With LAK with a full core hole on r²SCAN geometries, we obtain for an O atom (neighbours Zn at 1.97 Å (which has 4 O), In at 2.17 Å (6 O), In at 2.17 Å (6 O), In at 2.22 Å (5 O)) in non-crystalline In-Zn oxide of metal composition In:Zn = 1:1 (no defects, quench #3, broadening = 1 eV, energy calibrated to expt. ZnO peak) (remark: not checked against measurements; a learned potential made the glass) an O K-edge absorption cross section at the 1st of 2 peaks of 0.92 Mb and an O K-edge XAS peak cross-section (peak 2 of 2) of 0.78 Mb.